DFT results

tetragonal GaSiO3 in No. 88, carriers: electrons / HSE / electron mass in HSE06, in the lightest direction 1.73 mₑ / electron mass in HSE06, in the heaviest direction 3.65 mₑ / assured density-of-states mass of the electrons in HSE06 1.93 mₑ / complexity factor of the electrons in HSE06 0.9 / assured complexity factor of the electrons in HSE06 0.9 / least vertical distance from the electrons' band to the next, near its edge, in HSE06 0.11 eV